r²SCAN ΔSCF on r²SCAN+rVV10 geometries gives a Cl atom (bonded to Ta; Cl-Ta 2.26 Å) of intact adsorbed TaCl5 on Si0.5Ge0.5(100)-(2×1), with one H on each dimer atom (coverage 0.82 per nm²) (remark: not checked against measurements; one random arrangement of the alloy) a Cl 2p3/2 core-electron binding-energy shift relative to molecular TaCl₅ in the gas phase, Cl bound to Ta, mean over 5 atoms of -1.58 eV, a ΔEIS(Cl 2p3/2) relative to Cl bonded to Ta in gaseous TaCl₅, averaged over 5 such Cl atoms of -0.18 eV and a ΔEFS(Cl 2p3/2) relative to the mean over 5 Cl atoms bonded to Ta in gaseous TaCl₅ of -1.40 eV.
rev-vdW-DF2 predicts that the (110) facet of RuAl, Al/Ru-terminated, with adsorbed CH₃CH(CH₂)CH₃ (1.01 nm² cell) (remark: not checked against measurements; a forced packing, past saturation) has an integral formation energy per adsorbate at 5.9 nm⁻², CH₄(g)/H₂(g) references of 2.85 eV, an integral formation energy per adsorbate at 6.9 nm⁻², CH₄(g)/H₂(g) references of 3.76 eV and an integral formation energy per adsorbate at 7.9 nm⁻², CH₄(g)/H₂(g) references of 4.85 eV.
one-shot HSE06 on r²SCAN+rVV10 orbitals and geometries gives a free-standing (001) film of 6 cation layers cut from antipolar orthorhombic (Pbca) Hf0.5Zr0.5O2 (indexed on a 10.0 × 5.2 × 5.1 Å cell, Hf and Zr in alternate planes, bare, doped with 1 Sr for Hf and 1 O vacancy per 53 Å² cell, dopants in the second cation layer) (remark: the same calculation in r2SCAN+rVV10 missed its lab check; includes a lasting rearrangement of the host; the doped film is only metastable with the dopants in the middle; includes a rearrangement of a face with the dopants in the middle) a Sr dopant segregation energy from the center of the film (negative favors segregation) of -1.305 eV per Sr.
HSE06 predicts that the vacancy–silicon complex (Vac_N–Si_Al) in wurtzite aluminum nitride (space group P6₃mc) (charge -3, spin 1/2, about Cs symmetry, nucleus: N with 3 Al at 1.80 to 1.82 Å, 2.66 Å from the atom with the most spin, mean of 2 alike) has a ¹⁴N principal hyperfine coupling constant (smallest in magnitude) of 22.5 MHz, a principal component of A(¹⁴N) with the second-largest magnitude of 22.6 MHz, a principal ¹⁴N hyperfine coupling constant of largest magnitude of 36.1 MHz and a core-polarization correction to the ¹⁴N Fermi-contact hyperfine coupling of -4.15 MHz.
HSE06//r²SCAN+rVV10 predicts that initially bare α-quartz SiO2(0001), closed by siloxane bridges, after replacing 2.8 O per nm² by S (1.44 nm² cell) has an Ev of the slab's upper half relative to E_vac of -7.14 eV and a LUMO level of the upper half of the slab relative to vacuum of -1.99 eV.
RPBE on rescaled r²SCAN geometries gives a free-standing [0001] nanowire (d = 0.63 nm) of IrAl₃ (space group P6₃/mmc) (16 atoms per repeat, as Al12Ir4) (remark: partly reconstructed from the ideal cut) a smeared DOS at EF (Fermi level inside the gap) of 0.323 states/(eV atom).
transition-state theory on r²SCAN+rVV10 predicts that a Nb adatom on Cu(110) (remark: this method missed its lab check on barriers; the adatom is metastable, as it's lower once it enters or rearranges the surface; functionals disagree on its spin) has a site-to-site jump frequency per path along the easiest direction at 25 °C of 3e+09 s⁻¹, a site-to-site jump frequency per path along the easiest direction at 100 °C of 1.1e+10 s⁻¹ and a site-to-site jump frequency per path along the easiest direction at 250 °C of 4.9e+10 s⁻¹.
r²SCAN on r²SCAN+rVV10 geometries gives a Zn atom (bonded to Ti of the surface) of the adsorbed product of the step ZnEt* → Zn* + Et* (earlier: ZnEt2 dissociates at its bond to Et) on pristine TiN (100) facet (coverage 0.86 per nm²) (remark: the product may have lower forms) a Bader charge on Zn in the ground state of 0.05 e, a Bader charge of Zn with the core hole (hole charge included) of 0.18 e and an adsorbate Bader electron gain in the core-hole state (overstates charge transfer) of 0.88.
PBE0-D3(BJ)//ωB97X-D3(BJ) predicts that the gas-phase dissociative ionization e⁻ + Sn(SMe)4 → Sn(SMe)3 + SMe⁺ (rearranged) + 2 e⁻ (remark: not checked against measurements) has a thermochemical onset at 0 K of 10.73 eV.
r²SCAN+rVV10 predicts that the reaction Si-O + H2 → Si-H + H-O of one molecule with one Si-O bond in amorphous Si4O5N2 (lowest found in a search over such bonds) (remark: barely checked against measurements; a learned potential made the glass; probably about 0.2 eV too low, to judge by coupled cluster on molecules) has a TS energy (relative to the isolated molecule and bare glass) of 1.34 eV.
r²SCAN with half a core hole predicts that the O atom (of those within 4 Å) whose 1s level changes most at an O vacancy (charge +2) in amorphous In-Zn oxide (In:Zn = 2:1) (remark: such values missed their lab check; a learned potential made the glass; some sites aren't minima in HSE06; some sites include a lasting rearrangement of the glass) has a ⟨E_onset⟩ of the O K edge (mean of 35 sites, σ_abs = 0.25 Mb, broadening 1 eV, aligned to exp. ZnO peak) of 531.05 eV, a lower end of the range of oxygen K-edge onsets across 35 sites (defined at 0.25 Mb, 1 eV spectral broadening, energy axis calibrated with the measured ZnO peak) of 530.63 eV, a highest O K-edge XAS onset energy among 35 sites (at a cross section of 0.25 Mb, broadened by 1 eV, aligned to the experimental ZnO peak) of 531.76 eV, a 1σ(E_onset) for O K-edge absorption over 35 sites of 0.26 eV, a mean O K-edge leading-edge position at 0.25 Mb for the 4 sites with 2 In and 1 Zn in the first coordination shell (1 eV broadening, calibrated to the experimental ZnO peak position) of 530.96 eV and a mean O K-edge leading-edge position at 0.25 Mb for the 3 sites with 2 In and 2 Zn in the first coordination shell (1 eV broadening, calibrated to the experimental ZnO peak position) of 531.11 eV.
rev-vdW-DF2 predicts that SiMe3Cl adsorbed on bare Ru(10-10) (coverage 1.09 per nm², intact) (remark: at best metastable, as a reacted form is lower in r2SCAN+rVV10) has a d_min(Cl_ads-Ru_surf) of 2.52 Å.
r2SCAN predicts that C on Si's site near the interface of nitrided SiO2 on the polar faces of 4H-SiC (1.1 Å into the 4H-SiC from interface 2, the C face, (000-1), of 4H-SiC against nitrided SiO2, at a site bonded to 2 C + 2 N, Fermi level at the VBM of 4H-SiC, against graphite and Si) (remark: one site in one model; its depth differs with its charge; not checked against measurements) has a formation energy of the defect with charge q = -4 of 15.27 eV.
LAK ΔSCF on r²SCAN geometries predicts that an O atom (neighbours Zn at 2.18 Å (which has 5 O), In at 2.18 Å (5 O), In at 2.19 Å (6 O), In at 2.41 Å (5 O); 3.36 Å from the defect) at an O vacancy with one H 2.8 Å away (charge -1; as H on metal; the missing O was bonded to 3 In and 1 Ga; the metals nearest to the vacant site are Ga at 1.4 Å, In at 2.0 Å, In at 2.5 Å, In at 3.6 Å and Ga at 3.9 Å) in amorphous In-Ga-Zn oxide (In:Ga:Zn = 3:1:1) (remark: not checked against measurements; a learned potential made the glass; metals trap two of the electrons, and in HSE06 such forms are almost never as stable as charge +1; without the cell's charged background, about 0.2 eV higher per unit of positive charge) has an O 1s XPS binding energy shift vs. the mean over O atoms in the defect-free film of -0.33 eV.
PBE0-D3(BJ) on r²SCAN+rVV10 geometries predicts that one HF molecule in amorphous Si₄₄O₆₆ (SiOₓ, x = 1.5) (at one cell's lowest site, centred 2.74 Å from the nearest atom of the undisturbed glass, closest contact H to O 1.75 Å) (remark: not checked against measurements; the glass is a bond-switching model) has a binding energy of the dissolved species in the host (free gas as zero, negative if bound) of -0.49 eV.
HSE06 predicts that Ge dangling bond with three Ge back-bonds in the presence of added F, near the nitrided GeO₂/Ge(001) interface (0.9 Å into the Ge from interface 2) (remark: one site in one model; the site was built around H, so may be tight; a lower structure may be missing; not checked against measurements) has a binding energy Eb (> 0 if bound) with respect to the F interstitial 7.0 Å deep in Ge, for EF at the Ge VBM of 1.75 eV, a BE vs. interstitial F at depth 7.0 Å in Ge (EF at Ge midgap, positive = bound) of 1.49 eV and an energy gained on trapping F from an interstitial site 7.0 Å deep in the Ge with EF at the bottom of the Ge conduction band of 0.82 eV.
ωB97M-V//ωB97X-D3(BJ) gives the gas-phase dissociative ionization e⁻ + Mg(OH)(Me-amd) → Mg(Me-amd) + OH⁺ + 2 e⁻ (Me-amd: N,N'-dimethylacetamidinato) (remark: not checked against measurements) a thermochemical onset at 0 K of 17.94 eV.
r²SCAN+rVV10 predicts that the etch step *AlF + *O + HF(g) + HF(g) → *AlF-F + *O-H + HF(g) (HF splitting its H-F bond over AlF and O, with a second HF as the proton's relay) on a-Al₂O₃ with 7.2 F atoms/nm² (at a site with one Al that starts bonded to F at 1.78, O at 1.80, O at 1.88, O at 1.88 and O at 1.88 Å, 1.11 nm² cell) (remark: not checked against measurements; a better way to the gas may need less; one patch of a glass that a learned potential made; one site of one small amorphous model; the surface is metastable, as it has a lower form) has a desorption energy E_des of the volatile product of 0.92 eV.
PBE0-D3(BJ)//ωB97X-D3(BJ) gives gaseous IrO(EtCp)(CO) (remark: strong spin-orbit coupling is left out) an ET − ES of 30.6 kJ/mol.
r²SCAN+rVV10 with HSE06 band edges predicts that interstitial cobalt (Coᵢ) in α-bismuth telluride (with the pure elements as reservoirs) (remark: a lower state may be missing; not checked against measurements) has a formation energy with the Fermi level at midgap of 0.97 eV and a preferred defect charge q with the electron chemical potential at mid-gap of 1 e.
r²SCAN+rVV10//rev-vdW-DF2 predicts that cyclo[CCH₂CHCHCHCHCH₂CH] adsorbate on the Al/Cu-terminated (101) surface of the θ phase of CuAl₂ (remark: the same calculation in rev-vdW-DF2 missed its lab check; the surface itself rearranges) has a formation energy relative to CH₄(g) and H₂(g) of 9.61 eV.
transition-state theory with Eckart tunneling on PBE0-D3(BJ)//ωB97X-D3(BJ) predicts that the reaction of Sn(NH₂)Cl₃ with NH₃ to form Sn(NH₂)₂Cl₂ and HCl in the gas phase (remark: the same calculation in ωB97M-V missed its lab check on rates) has a log10 k at 100 °C (high-pressure limit, k in cm³ molecule⁻¹ s⁻¹) of -19.5, a log10 k at 200 °C (high-pressure limit, k in cm³ molecule⁻¹ s⁻¹) of -18.0, a log10 k at 300 °C (high-pressure limit, k in cm³ molecule⁻¹ s⁻¹) of -17.1 and a log10 k at 400 °C (high-pressure limit, k in cm³ molecule⁻¹ s⁻¹) of -16.6.
r²SCAN+rVV10//rev-vdW-DF2 predicts that the reaction Ni(tmeda)Cl2(g) + 2/3 NH3(g) → Ni(s) + tmeda(g) + 1/3 N2(g) + 2 HCl(g) (tmeda: tetramethylethylenediamine) (remark: this method missed its lab check, putting depositions too far uphill) has an electronic contribution to the reaction energy of 2.07 eV, a reaction Gibbs energy at 200 °C with all gaseous species at partial pressures of 1 bar of 0.51 eV, a reaction Gibbs energy at 300 °C with all gaseous species at partial pressures of 1 bar of 0.25 eV and a reaction Gibbs energy at 400 °C with all gaseous species at partial pressures of 1 bar of -0.01 eV.
r2SCAN predicts that a Zn atom (bonded to 4 O; 2.74 Å from the defect) at interstitial H (charge +1; as a hydroxyl; nearest metals Zn at 2.2 Å, Zn at 2.4 Å, Zn at 2.4 Å, Zn at 2.7 Å and In at 2.7 Å) in amorphous In-Zn mixed oxide with a molar In-to-Zn ratio of 1:5 (remark: not checked against measurements; a learned potential made the glass; includes a lasting rearrangement of the glass; without the cell's charged background, about 0.2 eV higher per unit of positive charge; with the core hole its sign may differ) has an initial-state zinc 1s core-electron binding energy minus its mean value in the film without defects of 0.01 eV and an initial-state Zn 1s core-level binding energy shift relative to the same atom in the defect-free structure of 0.22 eV.
rev-vdW-DF2 gives a 2-atom Zn cluster adsorbed on H-passivated Si(100)-2×1, one H bonded to every dimer atom (lowest form found, unreacted with the surface) (remark: the same calculation in r2SCAN+rVV10 missed its lab check) a −E_form per atom of the adsorbed cluster, relative to isolated adatoms (positive = stable) of 0.04 eV, a detachment energy of one atom to an isolated adatom of 0.08 eV, an excess energy per atom relative to the bulk metal of 0.91 eV and an average binding energy per atom of the supported cluster, free-atom reference (positive = bound) of 0.20 eV.
PBEsol on HSE06 geometries gives a mercury substitutional (Hg_Ge) in diamond-cubic germanium (at the measured lattice, charge 0, spin 1, about C3v symmetry, nucleus: Ge with 4 Ge at 2.44 to 2.45 Å, 6.24 Å from the atom with the most spin, mean of 3 alike) (remark: the ground state is unsure; probably depends on the cell's size; sensitive to the k-mesh) an atomic spin population (Voronoi partitioning) of 0.019 electrons.
DD-PBE0 on HSE06 geometries predicts that a zinc-for-titanium substitution (Zn_Ti) in antiferrodistortive strontium titanate (charge -1, spin 1/2, about C1 symmetry, nucleus: Zn with 6 O at 2.04 to 2.15 Å, part of the defect, 2.15 Å from the atom with the most spin) (remark: this charge is never the stable one; some of the distortion may be the host's own) has a quadrupole coupling constant of ⁶⁷Zn of 13.2 MHz and an atomic spin population (Voronoi partitioning) of 0.021 electrons.
r2SCAN gives Cu diffusing along the Σ7 (321) grain boundary with symmetric tilt about [1̄11] in face-centred cubic Rh (remark: this method missed its lab check) an activation energy Q for diffusion parallel to [1̄11], incl. any defect formation of 1.90 eV and an activation energy Q for diffusion parallel to [14̄5], incl. any defect formation of 1.92 eV.
RPBE//r²SCAN+rVV10 predicts that initially bare rutile GeO2(110), after replacing 1.9 O per nm² by S (1.07 nm² cell) (remark: sensitive to the slab's thickness) has a vacuum-level shift ΔE_vac from the unmodified surface, with the slab-interior potential as reference of -0.02 eV.
binary-encounter-Bethe (BEB) theory on G0W0 levels//ωB97X-D3(BJ) predicts that gaseous InMe2(NMe2) (name: (dimethylamido)dimethylindium) (remark: not checked against measurements) has an electron impact energy at maximum σ_ion of 72 eV.
r2SCAN predicts that an O atom (bonded to 1 In and 2 Ga; 2.92 Å from the defect) at an O vacancy with one H 3.5 Å away (charge -1; as H on metal; the missing O was bonded to 1 In and 2 Ga; the metals nearest to the vacant site are In at 1.5 Å, Ga at 1.7 Å, In at 2.6 Å, Ga at 2.9 Å and Ga at 3.2 Å) in a-InGaZnO (In:Ga:Zn = 1:2:1) (remark: such values missed their lab check; a learned potential made the glass; metals trap two of the electrons, and in HSE06 such forms are almost never as stable as charge +1) has a ¹⁷O quadrupolar coupling constant C_Q of 5.95 MHz and a quadrupole asymmetry parameter η of 0.71.
PBEsol on HSE06 geometries gives the zinc–titanium complex (Zn_Ga–Ti_Ga) in monoclinic gallium oxide (charge +1, spin 1/2, on the Ga site with 4 O at a mean 1.84 Å and the Ga site with 6 O at a mean 2.00 Å, about C1 symmetry, nucleus: Ga with 4 O at 1.82 to 1.87 Å, 3.24 Å from the atom with the most spin) (remark: the isotropic part lacks core polarization) an isotropic hyperfine parameter a(⁶⁹Ga) of -26.7 MHz and an anisotropic part (A∥ − a_iso)/2 of the ⁶⁹Ga hyperfine interaction of 0.76 MHz.